When Fe$_2$VS$_4$ (P$\bar{1}$, No. 2) is calculated with r²SCAN, the volume is 16.6 Å³/atom.
We ran HSE06 on Ca6In2O (Fm-3m) and found that its theoretical energy band gap is 0.00 eV.
We ran r²SCAN+rVV10 on AuSbSe$_3$ (C2/m, No. 12) and found that its electron effective mass is 0.66 m_e.
When Au$_8$ZnGa$_2$ (P$\bar{1}$, No. 2) is calculated with r²SCAN, the stiffness coefficient c$_{11}$ is 170 GPa, the stiffness coefficient c$_{12}$ is 121 GPa, the stiffness coefficient c$_{13}$ is 114 GPa, the stiffness coefficient c$_{22}$ is 125 GPa, the stiffness coefficient c$_{23}$ is 112 GPa and the stiffness coefficient c$_{33}$ is 171 GPa.
We ran r²SCAN on BaMgPtAl (R3m, No. 160) and found that its wavelength of the dip in R(λ) is 430 nm and its dip reflectivity R$_{dip}$ is 23 %.
We ran r²SCAN+rVV10 on In2Te3 (Imm2) and found that its centroid of the occupied Te 5p PDOS (E$_{VBM}$ = 0) is -2.70 eV.
When LaPd2Ge3 (I4/mmm) is calculated with r²SCAN, the absorptive part of the interband relative permittivity at 3 eV is 10 and the absorptive part of the interband relative permittivity at 5 eV is 7.6.
We ran r²SCAN on CaAgSn$_2$S$_4$ (P2/m, No. 10) and found that its Ag 4d partial density of states at the Fermi level per eV per Ag atom is 0.080, its Ca 3d partial density of states at the Fermi level per eV per Ca atom is 0.062, its Sn 5s partial density of states at the Fermi level per eV per Sn atom is 0.25, its Sn 5p partial density of states at the Fermi level per eV per Sn atom is 0.023 and its S 3p partial density of states at the Fermi level per eV per S atom is 0.25.
We ran r²SCAN on CdV$_2$O$_6$ (cadmium metavanadate) (C2/m, No. 12) and found that its Cd 4d PDOS per atom integrated over occupied states is 9.9, its centroid of the occupied Cd 4d PDOS (E$_{VBM}$ = 0) is -5.85 eV, its V 3d PDOS per atom integrated over occupied states is 2.9, its centroid of the occupied V 3d PDOS (E$_{VBM}$ = 0) is -2.99 eV, its O 2p PDOS per atom integrated over occupied states is 4.8 and its centroid of the occupied O 2p PDOS (E$_{VBM}$ = 0) is -2.09 eV.
We ran r²SCAN on Li17Ag3Sn6 (P31m) and found that its wavelength of the dip in R(λ) is 740 nm and its dip reflectivity R$_{dip}$ is 39 %.
When Ba$_4$Ag$_2$Au$_5$ (P2/m, No. 10) is calculated with r²SCAN, the bandwidth of hyperbolic dispersion is 0.00 eV and the average interband dielectric loss factor ε″ over the 800–2500 nm band is 24.
We ran r²SCAN on Y2RuPt (P4/mmm) and found that its bandwidth of hyperbolic dispersion is 0.00 eV and its average interband dielectric loss factor ε″ over the 800–2500 nm band is 47.